## amorphous InGaZnO_x (In/Ga/Zn molar ratio 5/1/6), O atom (bonded to 1 Ga and 2 Zn at 1.82 to 1.99 Å), melt-quench model no. 2, without defects
HSE06 on r2SCAN geometries results
remark: such values missed their lab check; a learned potential made the glass
¹⁷O NMR quadrupolar coupling parameter C_Q: -2.98 MHz

## Al in Fm-3m, Si on Al's site, 108-site supercell
r²SCAN results
net Bader charge of silicon: -1.66 e
minimum Si-Al distance: 2.80 Å
displacement of Si from the ideal lattice site: 0.00 Å
Si coordination number (CN): 12
relaxation volume ΔV_rel: -2.0 Å3
hydrostatic component of the elastic dipole, Tr(P)/3: -1.2 eV

## H-terminated Si(001)-(2×1), reaction SnCl4(g) + H* → SnCl3* + HCl(g) (exchange with a surface group; the two bonds swap partners) at a surface Ge atom next to Si, lateral cell area of 2.36 nm²
r2SCAN+rVV10 results
remark: not checked against measurements; a lower path may exist
Ea from the adsorbed state: 1.24 eV
energy of the transition state above the separated reactants: 0.87 eV
Eb,rev referenced to the adsorbed products: 1.64 eV
overall kinetic barrier for reaction and desorption (largest cumulative climb between any state and a later one): 1.24 eV

## gas-phase reaction SiH3N(CH3)2 → SiHN(CH3)2 + H2
rev-vdW-DF2//PBE0-D3(BJ) results
remark: the same calculation in ωB97M-V missed its lab check on main-group barriers
transition-state enthalpy relative to reactants at 298 K, one step: 224.1 kJ/mol

## TiN(100) (clean surface), bis(ethylcyclopentadienyl)ruthenium adsorbed, slab cell with a surface area of 1.16 nm²
r2SCAN+rVV10 results
remark: not checked against measurements; its electronic state is in doubt
E_ads of the molecule (negative = bound): -1.09 eV

## gas-phase dissociation ZnMe(SiCl3)⁻ → Zn(SiCl3) + CH3⁻
ωB97M-V//ωB97X-D3(BJ) results
remark: not checked against measurements
dissociation energy at 0 K: 3.68 eV

## an isolated pair of neutral Ti and Re atoms, lowest electronic state found, head-on collision, by centre-of-mass energy
scalar-relativistic PBE0 results
remark: not checked against measurements
internuclear separation at closest approach for E = 300 eV: 0.838 Å
internuclear separation at closest approach for E = 1000 eV: 0.625 Å
internuclear separation at closest approach for E = 3000 eV: 0.4473 Å

## Ge(100)(2×1) with two Br atoms per dimer (one on each Ge), etch step (*Ge)2(*GeBr)GeBr + HBr(g) → (*Ge)(*GeBr)GeBr2 + *GeH (HBr breaking the Ge-Ge back bond), 1.28 nm² slab model
rev-vdW-DF2//r2SCAN+rVV10 results
remark: not checked against measurements
E_ads = E(surface + reactant) − E(surface) − E(reactant): -0.20 eV
product energy relative to the separated reactants: 0.40 eV

## amorphous InGaZnO4 with a low mass density of 5.53 g cm⁻³, O atom (bonded to 2 Ga and 1 Zn; 3.18 Å from the defect) at interstitial H (charge +1; as a hydroxyl; nearest metals Ga at 2.4 Å, Ga at 2.6 Å, Zn at 2.6 Å, Zn at 2.9 Å and Ga at 3.0 Å)
r²SCAN results
remark: not checked against measurements; a learned potential made the glass; without the cell's charged background, about 0.2 eV higher per unit of positive charge; with the core hole its sign may differ
O 1s BE shift (initial state only) vs. mean O BE of the defect-free film: 0.50 eV
initial-state contribution to the O 1s binding energy shift, referenced to the same atom with no defect present: 0.11 eV

## tetragonal (P42/nmc) Hf0.5Zr0.5O2 with Ca on 6.25% of the cation sites and W on 6.25% of the cation sites, stress-free, one quasi-random Hf14Zr14Ca2W2O64 cell
HSE results
remark: not checked against measurements; the tetragonal cell is distorted, and is tetragonal only on average
calculated Eg (counting any defect levels): 4.52 eV

## amorphous Ga-Zn oxide (Ga:Zn = 2:1), O atom (bonded to 3 Ga; 3.03 Å from the defect) at an O vacancy (charge +2; the missing O was bonded to 2 Ga and 2 Zn; nearest metals Ga at 1.8 Å, Zn at 2.3 Å, Zn at 2.6 Å, Ga at 2.6 Å and Zn at 3.0 Å)
LAK on r2SCAN geometries results
remark: such values missed their lab check; a learned potential made the glass; includes a lasting rearrangement of the glass
¹⁷O NMR quadrupolar coupling parameter C_Q: 5.51 MHz

## TiO2:Sc,Ta (rutile, 4 Sc_Ti + 4 Ta_Ti in 8 f.u.), lowest-energy config. found, stress = 0, SG P-421m
r2SCAN+rVV10 results
remark: not checked against measurements
calculated Eg: 3.67 eV

## vapor-phase ligand metathesis of AlF3 with AlI3 giving AlF2I and AlFI2
ωB97X-D3(BJ) results
entropy change of the reaction at 298 K and 1 bar: 23.9 J/(mol K)
ΔZPE_rxn: -0.1 kJ/mol

## bare anatase TiO2(101), reaction Ti* + CH3OH(g) → Ti(OCH3)* + H* (on O) at a top Ti atom (originally bonded to 5 O), 1.55 nm² cell
ωB97M-V//r2SCAN+rVV10 results
remark: not checked against measurements
reaction energy for uptake of the ligand: -0.94 eV

## cluster of 2 In atoms on Si(111) terminated by a single H on each top Si atom
r2SCAN+rVV10 results
remark: this method missed its lab check; reactions weren't searched for, so a lower one may exist
energy difference E(surface bonds broken) − E(lowest intact form): -0.87 eV

## two-atom system of uncharged H and C in free space, lowest electronic state found, unrestricted calculation
scalar-relativistic LDA results
remark: unlike r2SCAN's
twice the total spin projection (2S_z) at 0.25 Å: 1
twice the total spin projection (2S_z) at 0.3 Å: 1
twice the total spin projection (2S_z) at 0.35 Å: 1
twice the total spin projection (2S_z) at 0.4 Å: 1
twice the total spin projection (2S_z) at 0.45 Å: 1
twice the total spin projection (2S_z) at 0.5 Å: 1